gas-phase dissociative ionization e⁻ + SiCpMe3 → SiMe3 + Cp⁺ + 2 e⁻
functional: r2SCAN-D4//ωB97X-D3(BJ)
remark: not checked against measurements
thermochemical threshold energy at 0 K: 11.16 eV

third intermediate in the aqueous cleavage of the Si-N bond of Si(NH2)2F-NH2 (a cluster model of silicon nitride) by H3PO4, 3 further explicit waters, etchant at 1 mol/L, associative path; at this point: adduct
functional: B3LYP-D4/C-PCM
Si-N distance (bond to the leaving group): 1.947 Å

Ag (Fm-3m), Zn on Ag's site
functional: DFT-PBEsol
remark: this method missed its lab check
relaxation volume: -2.4 Å³
slope of the formation energy with tensile biaxial strain in the (111) plane: 20 meV/%
slope of the formation energy with tensile strain under uniaxial stress along [100]: 3 meV/%

PCl$_{3}$/anatase TiO$_{2}$(101) adsorption system with a bare substrate, coverage 0.86 per nm², reacted: split into PCl2 (on O and Ti) and Cl (on Ti), 1 P-Cl bond opened
functional: HSE06-D3//r2SCAN+rVV10
remark: not checked against measurements; other products may be lower
reactive adsorption energy from the gas (negative if exothermic): -2.02 eV

HfZrO4 (Cmmm), Si on O's site, on the 4g site with 1 Hf + 2 Zr neighbours at a mean 2.10 Å
functional: G0W0 from r2SCAN + r2SCAN relaxation energies
remark: the host's gap may be too narrow; not converged with the cell's size; not checked against measurements
transition level above valence band (+4/0): 4.30 eV

8-formula-unit anatase TiO$_{2}$ cell containing 1 substitutional Ga_Ti and 1 interstitial Li_i, lowest-energy configuration found, zero stress
functional: HSE06 on r2SCAN+rVV10 geometries
remark: the same calculation in r2SCAN+rVV10 missed its lab check; these methods wrongly put other TiO2 phases below rutile
energy relative to the rutile phase: -117.4 meV per formula unit

O vacancy close to the o-Hf$_{0.5}$Zr$_{0.5}$O$_{2}$(100)/a-SiO$_{2}$ heterointerface, 2-coordinated site (all Si) in amorphous SiO$_{2}$, 3.3 Å away from interface 2
functional: DFT (r2SCAN)
remark: one site in one model; the same calculation in HSE06 missed its lab check
effective correlation energy U (charge +1): -1.10 eV

a shorted capacitor of polar (Pca21) Hf0.5Zr0.5O2 (001) between W(110) electrodes, 8 cation planes thick, ordered alloy, bcc W strained to fit the film, abrupt single-domain model, polarization counted from cubic fluorite, with 1/2 O removed and 1/2 N added for each outermost cation at its top interface, polarized toward the top interface
functional: PBEsol on r2SCAN+rVV10 geometries
remark: not checked against measurements
out-of-plane electric field in the film (negative if it opposes the polarization): -1.5 MV/cm

two-atom system of uncharged C and Te in free space, zero of energy at infinitely separated atoms, lowest electronic state obtained
functional: scalar-relativistic LDA
remark: not checked against measurements
interaction energy (0.45 Å apart): 901.9 eV
interaction energy (0.5 Å apart): 673.7 eV
interaction energy (0.6 Å apart): 384.0 eV
interaction energy (0.7 Å apart): 227.6 eV
interaction energy (0.8 Å apart): 141.0 eV
interaction energy (0.9 Å apart): 90.31 eV

surface reaction CpAl(CH$_{3}$CH(CH$_{2}$)CH$_{3}$)2(ads) → Al(CH$_{3}$CH(CH$_{2}$)CH$_{3}$)2(ads) + Cp(ads) on Al/Ir-terminated IrAl(110)
functional: rev-vdW-DF2
remark: this method puts whole depositions too far uphill
reaction energy (each species adsorbed separately): 0.00 eV

hydroxylated α-Al$_{2}$O$_{3}$(0001) slab bearing 15.3 bridging OH per square nanometer of surface, band of the bend of OH bonded to two Al (the 2nd highest in wavenumber of 3 such; one mode per cell) at the reacting site before the step O-H* + Hf(MeCp)2Me(OMe) → O-Hf(MeCp)2(OMe)* + CH4, 1.4 nm² per periodic cell
functional: r2SCAN+rVV10
remark: such values missed their lab check in r2SCAN+rVV10; less sure, as it couples to atoms that were held
harmonic wavenumber: 808 cm-1
harmonic wavenumber with D in place of H: 637 cm-1

O interstitial defect in amorphous InGaZnO$_{4}$, cooling rate = 270 K/ps, at a site where it rests at charge 0 as a peroxide ion, with O bonded to Zn at 2.00 Å, In at 2.09 Å, and O bonded to In at 2.12 Å, Zn at 2.27 Å, Zn at 2.32 Å, Fermi level at the conduction band minimum, against ½O2
functional: HSE06 (relaxed in HSE06)
remark: a learned potential made the glass; not checked against measurements, and a related check on crystals missed; one site in one model; includes a lasting rearrangement of the glass
formation energy (charge -1): -0.67 eV
formation energy (charge -2): -1.49 eV

the reaction Ti(NH)Cl4* → Ti(HCl)NCl3* on N/Ti-terminated TiN(100)
functional: optB88-vdW//rev-vdW-DF2
remark: this method puts whole depositions too far uphill
reaction energy (each species adsorbed separately): 1.40 eV

gas-phase reaction RuO4 + Si(NH2)3 → RuO3 + Si(O)(NH2)3, second reactant: a molecular model of a K centre, which is a threefold Si with an unpaired electron; surface modeled: silicon nitride
functional: ωB97X-D3(BJ)
Ru-O distance (reacting bond in the first reactant): 1.66 Å
Ru-O Mayer bond order (reacting bond in the first reactant): 1.58
Hirshfeld charge on the Ru in the first reactant: 1.07 e

silicon (100)-(2×1) with a single hydrogen on each dimer atom, etch step (*Ge)(*Si)(*SiH)SiH + HCl(g) → (*Si)(*SiH)SiHCl + *GeH (HCl breaking the Si-Ge back bond; Ge in place of one of the site's Si neighbours), 1.18 nm² slab cell
functional: r2SCAN+rVV10
Si-Cl distance at the transition state (a bond that the reaction forms): 2.95 Å
Ge-H distance at the transition state (a bond that the reaction forms): 1.75 Å
Cl-H distance at the transition state (a bond that the reaction breaks): 1.94 Å
Si-Ge distance at the transition state (a bond that the reaction breaks): 2.80 Å
lower bound on the transition state's imaginary frequency: 383 cm-1

amorphous In-Ga-Zn oxide (In:Ga:Zn = 2:1:1), In atom (bonded to 6 O; 3.87 Å from the defect) at an O vacancy holding two H (charge 0; as two H on metals; the missing O was bonded to 2 Ga and 1 Zn; nearest metals Ga at 1.9 Å, Zn at 1.9 Å, Ga at 2.2 Å, Ga at 2.8 Å and In at 3.6 Å)
functional: DFT (r2SCAN)
remark: such values missed their lab check, which had only other elements; a learned potential made the glass; includes a lasting rearrangement of the glass; the sign means little, as η is near 1
quadrupole coupling C_Q of ¹¹⁵In: 138 MHz
field-gradient asymmetry η: 0.94

Co(CO)(NO)⁻ formation from gaseous Co(CO)$_{2}$(NO) by electron-induced dipolar dissociation with loss of CO⁺
functional: PBE0-D3(BJ)//ωB97X-D3(BJ)
remark: not checked against measurements
thermochemical threshold energy at 0 K: 13.89 eV

amorphous In-Ga-Zn-O (In:Ga:Zn = 1:3:2), O atom (bonded to 2 Ga and 1 Zn; 3.17 Å from the defect) at interstitial H (charge -1; as H on metal; nearest metals In at 1.8 Å, Zn at 2.2 Å, Zn at 2.9 Å, Zn at 2.9 Å and Ga at 3.1 Å)
functional: DFT (r2SCAN)
remark: such values missed their lab check; a learned potential made the glass; usually not the lowest form at this charge; includes a lasting rearrangement of the glass
quadrupole coupling C_Q of ¹⁷O: 4.50 MHz
field-gradient asymmetry η: 0.27

LiZnGe (P-6m2), r2SCAN structure
functional: DFT-PBEsol
mean Fermi velocity: 8.27 ×10⁵ m/s

gaseous NF3⁺, doublet, cation of: nitrogen trifluoride
functional: ωB97X-D3(BJ)
harmonic wavenumber (mode 1 of 6 in ascending order): 539 cm-1
harmonic wavenumber (mode 2 of 6 in ascending order): 541 cm-1
harmonic wavenumber (mode 3 of 6 in ascending order): 675 cm-1
harmonic wavenumber (mode 4 of 6 in ascending order): 1034 cm-1
harmonic wavenumber (mode 5 of 6 in ascending order): 1304 cm-1
harmonic wavenumber (mode 6 of 6 in ascending order): 1305 cm-1

β-Si$_{3}$N$_{4}$ (0001) surface with NH$_{2}$ and NH densities of 6.0 and 6.0 nm⁻², respectively, reaction N-H* + SiH3(NSi2H6) → N-SiH2(NSi2H6)* + H2 (first ligand exchange), in-plane supercell area 1.50 nm²
functional: ωB97M-V//r2SCAN+rVV10
remark: not checked against measurements; includes a rearrangement after desorption
desorption energy of the gaseous product: -0.05 eV

Ta(NH$_{3}$)Br_ads → Ta(HBr)(NH$_{2}$)_ads on TaN(10$\bar{1}$1) (ε phase, N surface termination)
functional: RPBE//rev-vdW-DF2
activation barrier from the adsorbed reactant: 2.01 eV

dititanium nitride (P4$_{2}$/mnm), C bound to the N vacancy, C adjacent to 6 Ti
functional: r2SCAN+rVV10 on rescaled r2SCAN geometries
remark: not checked against measurements; the lowest interstitial has a host atom off its site, which may take a high barrier to reach; in the undisturbed crystal it would dissolve less, bind to vacancies much more strongly and perhaps move faster
binding energy of interstitial C to the vacancy (positive if they attract, without zero-point energy): 2.02 eV
binding energy of interstitial C to the vacancy (positive if they attract, with zero-point energy from r2SCAN): 2.02 eV

gas-phase dissociation GaMe2(NMe3) → GaMe(NMe3) + CH3
functional: r2SCAN-D4//ωB97X-D3(BJ)
remark: not checked against measurements
bond dissociation energy at 0 K: 1.69 eV

hydrogen transfer from adsorbed SiHOH to the Si-terminated (10$\bar{1}$1) surface of hexagonal MoSi$_{2}$ to form adsorbed SiOH
functional: RPBE//rev-vdW-DF2
remark: not checked against measurements
reaction energy (each species adsorbed separately): -0.38 eV

CaZn5 (P6/mmm), (10-10) top surface, current in that plane and perpendicular to [0001], single crystal with fully diffuse surfaces
functional: r2SCAN + a Boltzmann size-effect model
remark: not checked against measurements; its bulk resistivity comes from a calculation that missed its lab check
thin-film resistivity at 295 K (5 nm thick): 22.5 μΩ cm
thin-film resistivity at 295 K (10 nm thick): 18.8 μΩ cm
thin-film resistivity at 295 K (20 nm thick): 16.6 μΩ cm

amorphous In-Ga-Zn-O (In:Ga:Zn = 1:1:2), Ga atom (bonded to 4 O; to 5 O without the defect; 2.08 Å from the defect) at an O vacancy (charge +2; the missing O was bonded to 2 Ga and 1 Zn; nearest metals Ga at 2.1 Å, Zn at 2.4 Å, Zn at 3.1 Å, Ga at 3.2 Å and Zn at 3.5 Å)
functional: DFT (r2SCAN)
remark: not checked against measurements; a learned potential made the glass; without the cell's charged background, about 0.2 eV higher per unit of positive charge; with the core hole its sign may differ
initial-state Ga 1s binding-energy shift (relative to its element's mean in the defect-free film): 0.36 eV
initial-state Ga 1s binding-energy shift (relative to the same atom without the defect): 0.48 eV

α-cristobalite SiO2(101) with 4.9 single silanols per nm², reaction O-Si(nPr)Cl2* + H2O → O-SiCl2(OH)* + C3H8 (co-reactant's ligand exchange; following O-H* + Si(nPr)Cl3 → O-Si(nPr)Cl2* + HCl; the grafted Si is bonded to one O of the surface), 1.63 nm² cell
functional: ωB97M-V//r2SCAN+rVV10
remark: not checked against measurements
adsorption energy before reaction (negative if bound): -0.67 eV
reaction energy (from the separated reactants to the separated products): -0.91 eV
reaction energy (from the separated reactants to the separated products, at the best site found): -1.10 eV
reaction energy (from the separated reactants to the adsorbed products, before desorption): -1.18 eV
desorption energy of the gaseous product: 0.28 eV

Mo (Im-3m), F migration by the interstitial mechanism
functional: PBEsol on rescaled r2SCAN geometries
remark: not checked against measurements
migration barrier for diffusion in three dimensions (without zero-point energy): 0.21 eV
migration barrier for diffusion in three dimensions (with zero-point energy from r2SCAN): 0.19 eV

electron-induced dipolar dissociation of gaseous HfHF into F⁻ and HfH⁺
functional: PBE0-D3(BJ)//ωB97X-D3(BJ)
remark: not checked against measurements
thermochemical threshold energy at 0 K: 10.27 eV

Ni(EtCp)2 adsorbed on Ni/Si-terminated NiSi(111)
functional: rev-vdW-DF2
remark: this method missed its lab check
adsorption energy (negative if bound): -2.15 eV
formation energy (against Ni(s), CH4(g) and H2(g)): 12.97 eV

amorphous indium zinc oxide with an atomic In:Zn ratio of 2:1, Zn atom (bonded to 4 O; 2.66 Å from the defect) at interstitial H (charge -1; as a hydroxyl; nearest metals In at 2.6 Å, Zn at 2.7 Å, In at 2.7 Å, In at 2.7 Å and Zn at 2.8 Å)
functional: LAK on r2SCAN geometries
remark: such values missed their lab check; a learned potential made the glass; it may ionize in a larger cell; metals trap two of the electrons, and in HSE06 such forms are almost never as stable as charge +1
quadrupole coupling C_Q of ⁶⁷Zn: 32.0 MHz